DFT results

Task: estimate the r2SCAN+rVV10 result for Fm-3m GdSb(100) on Fm-3m TiN(100), fit 2.
Answer: work of separation per unit area 1.18 J/m^2, smallest cross-interface atomic separation 2.67 angstrom and contact potential 1.31 eV

Q: What does r2SCAN+rVV10 with HSE06 band edges give for a film of cubic TbNiSb(110) on cubic AgCl(110), fit 2 (remark: 4f levels left out)?
A: The valence-band edge of TbNiSb above that of AgCl is 1.05 eV and the conduction-band edge of TbNiSb above that of AgCl is -0.865 eV.

Task: estimate the HSE06 with spin–orbit coupling result for Al0.3125Ga0.6875As0.9375Sb0.0625/AlAs0.4375Sb0.5625 on InP(001).
Answer: conduction-band edge of AlAs₀.₄₃₇₅Sb₀.₅₆₂₅ above that of Al₀.₃₁₂₅Ga₀.₆₈₇₅As₀.₉₃₇₅Sb₀.₀₆₂₅ 0.414 eV, valence-band edge of Al₀.₃₁₂₅Ga₀.₆₈₇₅As₀.₉₃₇₅Sb₀.₀₆₂₅ above that of AlAs₀.₄₃₇₅Sb₀.₅₆₂₅ 0.0226 eV, theoretical band gap Eg of Al₀.₃₁₂₅Ga₀.₆₈₇₅As₀.₉₃₇₅Sb₀.₀₆₂₅ 1.04 eV and theoretical band gap Eg of AlAs₀.₄₃₇₅Sb₀.₅₆₂₅ 1.48 eV

Q: What does r2SCAN+rVV10 with HSE06 band edges give for a film of orthorhombic AlInN₂(010) [wurtzite (10-10)] on cubic CaTe(100)?
A: The valence-band edge of AlInN₂ above that of CaTe is -0.692 eV and the conduction-band edge of AlInN₂ above that of CaTe is -0.201 eV.

Q: What does r2SCAN+rVV10 give for Cmcm Sr2Ta2O7(010) on P-4m2 InGaP2(100) [zincblende (110)]?
A: The work of separation per unit area is 0.902 J/m^2, the smallest cross-interface atomic separation is 2.32 angstrom and the interfacial dipole energy is -1.26 eV.

Task: estimate the r2SCAN+rVV10 with HSE06 band edges result for D8m W₅Si₃(110) deposited on orthorhombic Al₂TiO₅(010) (remark: this method failed a lab check: a barrier's change between two metals on one substrate).
Answer: barrier height ΦBn 0.438 eV and barrier height ΦBp 4.28 eV

Task: estimate the r2SCAN+rVV10 result for fcc Cu(111) grown on rhombohedral MoS₂(0001).
Answer: smallest cross-interface atomic separation 2.38 angstrom and interfacial dipole energy 0.402 eV

Task: estimate the r2SCAN+rVV10 result for orthorhombic Hf₃AlN(001) grown on hexagonal ZnS(101̄0) [4H polytype] (remark: this method failed a lab check: work of separation).
Answer: work of separation per unit area 1.74 J/m^2